Computed values

Formula & Space group & System & Functional & Remark & Ionization potential (IP) [eV] \\
\hline
MgHfO3 & R-3 & (10-11) surface, 17.5 Å film & GGA-PBEsol & - & 6.3 \\
RbMgAgTe2 & - & (100)-oriented slab, ~9 Å thick, outermost Te replaced by S & N12-SX & - & 4.1 \\
InAl4As3Sb2 & Cm & (010) surface, 6.3 Å film & GGA-PBEsol & - & 5.2 \\
rhombohedral KO3I & R3m & (11-20) surface, 12.3 Å film & PBEsol+D3(BJ) & - & 6.0 \\
zinc-blende beryllium polonide & - & (110) face, t_film = 6.2 Å & GGA-PBEsol & - & 4.9 \\
WMoS3Se & Cm & two-dimensional (2D) nanosheet, 2-layer & rVV10 & doubtful & 5.8 \\
MgCd2Se2Te & P3m1 & (11-20) face, t_film = 6.6 Å & r²SCAN & - & 5.8 \\
Pd2GeO6 & - & two-dimensional (2D) nanosheet & DFT-LDA & - & 8.1 \\
CuZnGaSe3 & Cm & (010) face, t_film = 7.9 Å & GGA-PBEsol & - & 5.2 \\
Zn5S2SeTe2 & R3m & (11-20) face, t_film = 4.0 Å & GGA-PBEsol & - & 5.7 \\
SnGe3 & Cmcm & (001) surface, 6.3 Å film, hydrogen-capped & HSE & - & 4.9 \\
barium tungstate & P2_1/m & (001) face, t_film = 21.8 Å & r²SCAN & - & 6.5 \\